DFT results

Compound	System	Method	Remark	Result
amorphous oxide with a metal composition of In:Ga:Zn = 1:1:4	In atom (neighbours O at 2.10, 2.13, 2.13, 2.17 and 2.19 Å; nearest metal Ga at 2.98 Å; 2.29 Å from the defect) at an O vacancy (charge +2; the missing O was bonded to 1 In, 1 Ga and 1 Zn; nearest metals In at 2.3 Å, Zn at 2.5 Å, Ga at 2.7 Å, In at 3.4 Å and In at 3.5 Å)	r²SCAN ΔSCF	not checked against measurements; a learned potential made the glass; without the cell's charged background, about 0.2 eV higher per unit of positive charge	core-level In 3d binding-energy shift (relative to its element's mean in the defect-free film) 0.32 eV
underdense amorphous InGaZnO<sub>4</sub> of density 5.53 g/cm³	defect-free, quenched sample 1	LAK ΔSCF on r²SCAN geometries	such values missed their lab check; a learned potential made the glass	change in the mean binding-energy difference O 1s less In 3d (relative to crystalline In2O3) 0.02 eV; change in the mean binding-energy difference O 1s less Ga 2p (relative to crystalline β-Ga2O3) -0.34 eV; change in the mean binding-energy difference O 1s less Zn 2p (relative to crystalline ZnO) -0.43 eV
dissociation of adsorbed CHCHCHCCH into adsorbed CHCHCCH and CH on Si-terminated hexagonal MoSi<sub>2</sub>(10-11)	-	rev-vdW-DF2	not checked against measurements	reaction energy (each species adsorbed separately) -0.16 eV
bare Mo(110)	Mo atom (in Cl3MoO; bonded to O and 3 Cl, and to 3 Mo of the surface) of the adsorbed product of the step MoOCl4 → MoOCl3* + Cl*, coverage 0.89 per nm²	r²SCAN ΔSCF on r²SCAN+rVV10 geometries	its lab check passed, but had no case like this; the product may have lower forms; less sure for a transition metal in a compound	core-level Mo 3d5/2 binding energy (from the Fermi level, calibrated to one measured line) 228.62 eV; core-level Mo 3d5/2 binding-energy shift (relative to the substrate's own line) 0.72 eV; initial-state part of the Mo 3d5/2 shift (relative to the substrate's own line) 0.76 eV; final-state (screening) part of the Mo 3d5/2 shift (relative to the substrate's own line) -0.04 eV
surface reaction AlClI<sub>2</sub>_ads → AlI<sub>2</sub>_ads + Cl_ads on CoAl(110), Al/Co termination	-	harmonic transition-state theory on rev-vdW-DF2	this method missed its lab check on barriers; a bond is so stretched that an adsorbate may be little more than its pieces	log10 of the backward rate constant in s⁻¹ (300 °C, per site at unit coverages) 5.8
the gas-phase dissociative ionization e⁻ + (CF3)2C=CH2 → (CF3)2CCH + H⁺ + 2 e⁻	parent molecule: hexafluoroisobutene	PBE0-D3(BJ)//ωB97X-D3(BJ)	-	thermochemical threshold energy at 0 K 18.35 eV
Hf(NMe2)4 adsorbed on fluorinated monoclinic HfO2(-111), with 18.3 F per nm²	coverage 0.76 per nm², intact	r²SCAN+rVV10	not checked against measurements; the surface is metastable, as it has a lower form; a bond of the surface opens	adsorption energy (negative if bound) -2.54 eV
the reaction CO2* → CO* + O* on Si-terminated MnP-type RhSi(011) (axes b < a < c)	-	rev-vdW-DF2	-	C-O distance in the transition state (breaking bond) 2.04 Å; magnitude of the transition state's imaginary frequency (rigid slab) 292 cm-1; net Bader charge on the adsorbate in the transition state -1.32 e; zero-point correction to the forward barrier -0.05 eV